Simulation summary

With r2SCAN+rVV10, we obtain for Ge(100) slab with I surface coverage of 4.7 atoms per square nanometre, built from the bare p(2×2) surface with buckled dimers (1.28 nm² cell) (remark: this method missed its lab check on level shifts) a shift of the vacuum level from the unmodified surface, relative to the potential deep in the slab of 0.61 eV. Calculations on GaN(0001) with 75% of the surface Ga atoms terminated by OH and 25% by H2O, after adsorption of 5.7 HF/nm² (1.05 nm² cell) with HSE06//r2SCAN+rVV10 (remark: a rebuilt layer, which a real surface needn't reach; the polar slab has an unscreened field; the starting surface has a lower form) yield a shift of the vacuum level from the unmodified surface, relative to the potential deep in the slab of 0.85 eV. Calculations on the (10-10) surface of AlN, capped with one NH2 per top-layer Al and one H per top-layer N, after uptake of 8.6 HCl per nm² (0.93 nm² cell) with rev-vdW-DF2//r2SCAN+rVV10 (remark: a rebuilt layer, which a real surface needn't reach) yield a shift of the vacuum level from the unmodified surface, relative to the potential deep in the slab of 1.10 eV.